Calculated properties

Ru substituting for Ni at the Σ3 (112)[1-10] symmetric tilt grain boundary in CsCl-type NiAl, 1.24 solute atoms per nm² by DFT-PBEsol (remark: not checked against measurements) => segregation energy from the same sort of site in bulk NiAl (negative if bound) (most stable site) -0.13 eV